Q: What does RPBE give for diffusion of the Si self-interstitial along the (101) twin boundary in C54 TiSi2 (with a the shortest axis and c the longest) (remark: not checked against measurements)?
A: The segregation energy referenced to the identical defect in bulk TiSi2 (negative values favor segregation) is 0.28 eV.